{"compound": "H-covered Si(001)-2×1", "system": "reaction CH3(g) + H* → CH4(g) (abstraction by a radical) at a surface Si atom, 2.36 nm² cell", "method": "r²SCAN+rVV10", "remark": "not checked against measurements", "adsorption energy before reaction (negative if bound) [eV]": -0.12, "reaction energy (from the separated reactants to the separated products) [eV]": -1.17, "reaction energy (from the separated reactants to the adsorbed products, before desorption) [eV]": -1.30, "desorption energy of the gaseous product [eV]": 0.13}
{"compound": "non-crystalline SiO2 bearing 4.1 fluorine atoms per nm²", "system": "etch step (*O)3SiF + COF2(g) → (*O)2SiF2 + *OCOF (COF2 breaking the Si-O back bond), central Si with r(Si–F) = 1.56 Å and r(Si–O) = 1.61, 1.62, 1.64 Å before reaction, scissile bond 1.64 Å, A_cell = 1.45 nm²", "method": "HSE06-D3(BJ)//r²SCAN+rVV10", "remark": "one edge is a state of the slab's back; one patch of a glass that a learned potential made; one site of one small amorphous model; the surface is metastable, as it has a lower form", "calculated gap of the thin slab with its surface states (before the step) [eV]": 7.63, "highest occupied level of the slab (before the step, relative to vacuum) [eV]": -9.82, "lowest unoccupied level of the slab (before the step, relative to vacuum) [eV]": -2.19, "calculated gap of the thin slab with its surface states (at the transition state) [eV]": 7.66, "calculated gap of the thin slab with its surface states (with the products adsorbed) [eV]": 7.72}
{"compound": "non-crystalline In–Ga–Zn oxide with [In]:[Ga]:[Zn] = 1:3:6", "system": "Ga atom (bonded to 4 O; 3.91 Å from the defect) at interstitial H (charge +1; as a hydroxyl; nearest metals Ga at 2.4 Å, Zn at 2.6 Å, Zn at 2.6 Å, Ga at 2.8 Å and Zn at 3.1 Å)", "method": "r²SCAN", "remark": "not checked against measurements; a learned potential made the glass; without the cell's charged background, about 0.2 eV higher per unit of positive charge; with the core hole its sign may differ", "initial-state Ga 1s binding-energy shift (relative to its element's mean in the defect-free film) [eV]": 0.36, "initial-state Ga 1s binding-energy shift (relative to the same atom without the defect) [eV]": 0.10}
{"compound": "non-crystalline In–Ga–Zn oxide with [In]:[Ga]:[Zn] = 3:1:2", "system": "O atom (bonded to 3 In and 1 Zn; to 4 In without the defect; 3.84 Å from the defect) at two interstitial H from a split H2 (charge 0; as one H on metal and a hydroxyl; the metals nearest to either H are Zn at 1.6 Å, Zn at 1.9 Å, Ga at 2.3 Å, Zn at 2.5 Å and In at 2.7 Å)", "method": "r²SCAN", "remark": "not checked against measurements; a learned potential made the glass; includes a lasting rearrangement of the glass; with the core hole its sign may differ", "initial-state O 1s binding-energy shift (relative to its element's mean in the defect-free film) [eV]": -0.13, "initial-state O 1s binding-energy shift (relative to the same atom without the defect) [eV]": -0.03}
{"compound": "Al2O3 on 4H-SiC(0001)", "system": "O atom (bonded to 1 C at 1.49 Å and 2 Al at 1.75 to 2.17 Å; 2.1 Å from the defect's centre; 0.6 Å into the amorphous Al2O3 from the interface at the C face (000-1) of 4H-SiC) at an O vacancy (charge +2; 1.8 Å into the amorphous Al2O3 from the interface at the C face (000-1) of 4H-SiC) in a stack", "method": "r²SCAN ΔSCF on HSE06 geometries", "remark": "atoms' shifts narrowly missed their lab check; one small model of the interface; includes a wider rearrangement of the stack; atoms move off their sites", "core-level O 1s binding-energy shift (relative to the same atom without the defect) [eV]": 1.39}
{"compound": "CH3CHI* on p-cymene-precovered Ru(0001) (0.6 cymene/nm²)", "system": "1.59 nm² cell, cymene: p-cymene", "method": "RPBE//rev-vdW-DF2", "remark": "the same calculation in rev-vdW-DF2 missed its lab check on clean surfaces", "formation energy (against CH4(g), HI(g) and H2(g)) [eV]": 3.36}
{"compound": "glassy SiO_x at x = 1.5 (Si44O66 structural model)", "system": "one He atom, energetically preferred site in one glass model, centered 2.85 Å from the nearest atom of the unperturbed network, closest approach He–O at 2.87 Å", "method": "r²SCAN on r²SCAN+rVV10 geometries", "remark": "not checked against measurements; the glass is a bond-switching model", "solution energy (from the free gas, negative if bound) [eV]": 0.00}
{"compound": "Sn_Ti in a-TiB2", "system": "mean value over the sites sampled", "method": "r²SCAN", "remark": "not checked against measurements; a learned potential made the glass", "substitution energy (against bulk Sn and bulk Ti) [eV]": 4.35}
{"compound": "3C-SiC", "system": "V_C-P_Si associate, 3C polytype, charge +2, spin 1/2, about C3v symmetry, nucleus: C with 4 Si at 1.88 to 1.89 Å, 4.68 Å from the atom with the most spin, mean of 3 alike", "method": "PBEsol on HSE06 geometries", "isotropic ¹³C hyperfine coupling a [MHz]": 4.10, "axial ¹³C hyperfine coupling b (A∥ = a + 2b) [MHz]": 1.53, "net spin on the atom (in its Voronoi cell) [electrons]": 0.014}
{"compound": "H-covered Ge(110) with one adatom bound to each topmost Ge", "system": "etch step (*Ge)(*GeH)2GeF + HF(g) + H2O(g) → (*GeH)2GeF2 + *GeH + H2O(g) (HF breaking the Ge-Ge back bond, with H2O as the proton's relay), simulation box with 1.36 nm² in-plane area", "method": "transition-state theory on rev-vdW-DF2//r²SCAN+rVV10", "remark": "r2SCAN+rVV10 missed its lab check on barriers; a higher saddle may lie on the way; a lower path may exist", "log10 of the rate constant of crossing the barrier in s⁻¹ (from the adsorbed state, 25 °C)": -16.9, "log10 of the rate constant of crossing the barrier in s⁻¹ (from the adsorbed state, 250 °C)": -4.9, "log10 of the rate constant of crossing the barrier in s⁻¹ (from the adsorbed state, 600 °C)": 1.4}
{"compound": "vacancy-compensated Ca-doped HfO2 in the antipolar Pbca structure, 6.25% Ca on cation sites, 3.12% V_O on O sites", "system": "on a (111) polar-phase template at +2% epitaxial strain, in its own energetically favored orientation, one Hf30Ca2O62 quasirandom configuration", "method": "LDA", "remark": "not checked against measurements", "energy relative to the polar Pca21 film [meV per formula unit]": -10.7}
{"compound": "subsurface interstitial N under the Al/Ru-terminated RuAl(110) surface", "system": "the most weakly bound atom of an adsorbed layer of 5.3 N atoms/nm² (4 per cell), with the others left on the surface, most stable site up to 2.15 Å deep", "method": "BEEF-vdW on rescaled rev-vdW-DF2 geometries", "remark": "the same calculation in rev-vdW-DF2 missed its lab check on pure metals", "energy relative to N on the surface [eV]": 0.99}
{"compound": "pristine Al(111)", "system": "ordered monolayer of C6H6O (R-OH → RO* + ½ H2, R = phenyl), packing density 3.63 molecules/nm², 1 per supercell", "method": "BEEF-vdW on rev-vdW-DF2 geometries", "remark": "not checked against measurements; a thicker slab binds a little more weakly", "reaction energy per molecule (from the uncoated surface and the gas, negative if favourable) [eV]": -1.18}
{"compound": "WC", "space_group": "P-6m2", "system": "P migration by the interstitial mechanism, at rest P takes a site of C and pushes that atom out, in the fastest direction, within the (001) plane, under 1 bar of P2, as if the solution stayed dilute and no compound formed", "method": "PBEsol + harmonic transition-state theory on rescaled r²SCAN geometries and vibrations", "remark": "not checked against measurements; the small cell strains the interstitial, raising its energy; the small cell strains the saddle, raising its energy; the barrier within one plane is at rougher settings; one saddle of the network is mostly a move of host atoms, with an assumed prefactor; one hop wasn't confirmed by a DFT saddle, so a barrier may be higher", "log10 of the permeability in atoms/(m s) (100 °C)": -71.4, "log10 of the permeability in atoms/(m s) (400 °C)": -32.0, "log10 of the permeability in atoms/(m s) (800 °C)": -13.6}
{"compound": "monoclinic HfO2(010) between TiN(001) electrodes", "system": "Ti atom (bonded to 4 N at 2.00 to 2.09 Å, 1 F at 2.27 Å and 1 O at 2.29 Å; bonded to the added F; in the electrode's outer plane) at F on N's site (in the electrode's outer plane) in a stack", "method": "LAK ΔSCF on r²SCAN geometries", "remark": "atoms' shifts narrowly missed their lab check; one small model of the interface; the stack has a lower, rebuilt form", "core-level Ti 2p3/2 binding energy (from the Fermi level, calibrated to one measured line) [eV]": 454.69, "core-level Ti 2p binding-energy shift (relative to the mean line inside the electrode without the defect) [eV]": -0.28}
{"compound": "polar orthorhombic HfO2 (space group 29) with cation-site Sc at 6.25% and compensating O vacancies on 1.56% of the O sublattice", "system": "on a (111) polar-phase template at +2% epitaxial strain, in its own energetically favored orientation, one Hf30Sc2O63 quasirandom configuration", "method": "r²SCAN+rVV10", "volume per cation site [Å³]": 33.89, "mean in-plane stress (positive if tensile) [GPa]": 6.7}
{"compound": "gaseous AlF3(NCMe)", "system": "name: (acetonitrile)trifluoroaluminium", "method": "binary-encounter-Bethe (BEB) theory on Hartree-Fock orbitals with an ωB97M-V threshold", "remark": "not checked against measurements; its ionization threshold is unsure", "total electron-impact ionization cross section at 15 eV [Å²]": 0.0786, "total electron-impact ionization cross section at 20 eV [Å²]": 1.39}
{"compound": "gaseous YCl2(OMe)", "system": "name: dichloro(methoxo)yttrium", "method": "G0W0@ωB97X-D3(BJ)//ωB97X-D3(BJ)", "remark": "not checked against measurements", "binding energy of occupied level 7 (counted from the highest, with levels of like energy grouped) [eV]": 15.4, "binding energy of occupied level 8 (counted from the highest, with levels of like energy grouped) [eV]": 15.8, "binding energy of occupied level 9 (counted from the highest, with levels of like energy grouped) [eV]": 22.2, "binding energy of occupied level 10 (counted from the highest, with levels of like energy grouped) [eV]": 23.6, "binding energy of occupied level 11 (counted from the highest, with levels of like energy grouped) [eV]": 29.9, "binding energy of occupied level 12 (counted from the highest, with levels of like energy grouped) [eV]": 33.6}
{"compound": "RuTi", "space_group": "Pm-3m, #221", "system": "Be_Ti defect, chemical potentials bounded by the elemental phases or spontaneous vacancy formation, competing compounds not considered", "method": "optB86b-vdW on r²SCAN geometries", "remark": "not checked against measurements; may not be converged with the cell's size", "solution energy (Ru-rich, Be from bulk Be) [eV]": -0.67, "solution energy (Ti-rich, Be from bulk Be) [eV]": 0.85}
{"compound": "H interstitial near the polar-face interfaces of SiO2 on 4H-SiC, model 3", "system": "0.1 Å into the amorphous SiO2 from interface 2, the C face, (000-1), of 4H-SiC against SiO2, bonded to 1 C at charge +1, bonded to 1 Si at charge -1", "method": "HSE06", "remark": "one site in one model; its depth differs with its charge; this method missed its lab check; includes rebonding", "mass-weighted displacement ΔQ between the charge states (+1/-1) [amu^½ Å]": 11.8}
{"compound": "gaseous Si(allyl)H3", "system": "name: (allyl)silane", "method": "binary-encounter-Bethe (BEB) theory on G0W0 levels//ωB97X-D3(BJ)", "remark": "this method missed its lab check", "peak total electron-impact ionization cross section [Å²]": 12.5}
{"compound": "NiSi2", "space_group": "Fm-3m, #225", "system": "Li impurity, chemical potentials bounded by the elemental phases or spontaneous vacancy formation, competing compounds not considered", "method": "r²SCAN", "remark": "not checked against measurements", "equilibrium activation energy of diffusion as an interstitial, from its most stable site (Ni-rich) [eV]": 4.56, "equilibrium activation energy of diffusion as an interstitial, from its most stable site (Si-rich) [eV]": 4.39}
{"compound": "Ir(111), with a quarter layer of O in fcc hollows (2×2)", "system": "band of the skeletal bend at CH bonded to two C and Ru (mixed with the C-C stretch of CH bonded to two C and Ru; the highest in wavenumber of 3 such; one mode per cell) at the reacting site after the step Ru(EtCp)2 → C14H17Ru* + H* (Ru(EtCp)2 dissociates at a C-H bond of an ethyl's CH3), 1.0 nm² cell", "method": "GGA-PBEsol", "remark": "not checked against measurements; the product may have lower forms", "infrared intensity (per cell, field normal to the surface) [km/mol]": 0.4}
{"compound": "La on Ta's site in amorphous Cu50Ta50", "system": "mean over sites", "method": "PBEsol on r²SCAN geometries", "remark": "not checked against measurements; a learned potential made the glass; only 2 sites gave a value", "substitution energy (against bulk La and bulk Ta) [eV]": 1.65}
{"compound": "non-crystalline In–Ga–Zn oxide with [In]:[Ga]:[Zn] = 3:2:1", "system": "Ga atom (bonded to 4 O; 3.85 Å from the defect) at interstitial H (charge -1; as H on metal; nearest metals In at 1.8 Å, In at 1.9 Å, In at 2.7 Å, In at 3.0 Å and Zn at 3.2 Å)", "method": "LAK on r²SCAN geometries", "remark": "such values missed their lab check; a learned potential made the glass; usually not the lowest form at this charge", "quadrupole coupling C_Q of ⁷¹Ga [MHz]": 12.6}
{"compound": "gas-phase dissociative electron attachment e⁻ + MnCp(CO)2(CNMe) → Mn(CO)2(CNMe)⁻ + Cp", "system": "CNMe: methyl isocyanide", "method": "ωB97M-V//ωB97X-D3(BJ)", "remark": "not checked against measurements; the double hybrid and the other functionals disagree; spin-contaminated", "thermochemical threshold energy at 0 K [eV]": 3.38}
{"compound": "(2×1) Si0.5Ge0.5(100) with one chlorine atom chemisorbed on each atom of the surface dimers", "system": "etch step H(g) → H (on the site's neighbour Si), with none of the surface's bonds parted (the first reaction of H• near the Si-Si back bond of (*Si)2SiCl2; once the site has reacted with 1 Cl2), near the site: one Si that starts bonded to Si at 2.33, Si at 2.35, Si at 2.35 and Ge at 2.41 Å, 1.22 nm² cell", "method": "transition-state theory on HSE06-D3(BJ)//r²SCAN+rVV10", "remark": "this method missed its lab check on barriers; another bond may react more easily; includes the strain of a crowded layer; one random arrangement of the alloy; semilocal DFT tends to lower or remove radicals' barriers; the saddle may be that of another motion", "log10 of the rate of crossing the barrier in s⁻¹ (from the gas at 1 Torr, per free site, 25 °C)": 3.0, "log10 of the rate of crossing the barrier in s⁻¹ (from the gas at 1 Torr, per free site, 250 °C)": 3.9, "log10 of the rate of crossing the barrier in s⁻¹ (from the gas at 1 Torr, per free site, 600 °C)": 4.5}
{"compound": "Al(CH2CHCH2)I2 adsorbed on Al-terminated Ni2Al3(10-11)", "method": "rev-vdW-DF2", "zero-point energy change on adsorption [eV]": -0.03, "net Bader charge on the adsorbate [e]": -2.32, "work function change on adsorption (one adsorbate per 1.21 nm²) [eV]": 0.39, "highest harmonic wavenumber of the adsorbate [cm-1]": 2955}
{"compound": "Co", "space_group": "P63/mmc", "system": "step along [-12-10] (that of faces tilted towards (0001)) on the (10-11) surface, unreconstructed, terrace ending in a close pair of planes, one layer high, from the vicinal (10-12) surface with terraces 5.5 Å wide, second lowest-energy edge termination in PBEsol, whose least coordinated atom is Co with 7 neighbours", "method": "GGA-PBEsol", "remark": "the same calculation in r2SCAN+rVV10 missed its lab check; depends on the convention for the terraces' area, here their perpendicular projection", "step formation energy per period [meV]": 294, "step formation energy per length [meV/Å]": 119.9}
{"compound": "N_O defect near the interface between amorphous Al2O3 and the amorphous InGaZn4O7 beneath it", "system": "z = 2.3 Å into a-Al2O3 (z = 0 at interface 1), bonding neighbors: 4 Al", "method": "HISS", "remark": "one site in one model; includes a wider rearrangement of the stack; not converged with the cell's size; its depth differs with its charge; the same calculation in HSE06 missed its lab check", "effective correlation energy U (charge +3) [eV]": 0.35, "effective correlation energy U (charge +2) [eV]": -0.63, "effective correlation energy U (charge +1) [eV]": 0.00}
{"compound": "gaseous InMe(OMe)2", "system": "name: dimethoxo(methyl)indium", "method": "G0W0@ωB97X-D3(BJ)//ωB97X-D3(BJ)", "remark": "not checked against measurements", "binding energy of occupied level 2 (counted from the highest, with levels of like energy grouped) [eV]": 10.2, "binding energy of occupied level 3 (counted from the highest, with levels of like energy grouped) [eV]": 10.6, "binding energy of occupied level 4 (counted from the highest, with levels of like energy grouped) [eV]": 11.5, "binding energy of occupied level 5 (counted from the highest, with levels of like energy grouped) [eV]": 14.1, "binding energy of occupied level 6 (counted from the highest, with levels of like energy grouped) [eV]": 14.5, "binding energy of occupied level 7 (counted from the highest, with levels of like energy grouped) [eV]": 14.6}
{"compound": "a 4-atom Sb cluster on bare wurtzite ZnO(10-10)", "system": "lowest form found, unreacted with the surface", "method": "HSE06+D3(BJ)//r²SCAN+rVV10", "remark": "the same calculation in r2SCAN+rVV10 missed its lab check; the flat form isn't level", "binding energy per atom against isolated adatoms (positive if bound) [eV]": 1.05, "binding energy per atom against free atoms (positive if bound) [eV]": 2.92, "energy to split into adsorbed clusters of 2 and 2 atoms [eV]": 0.92}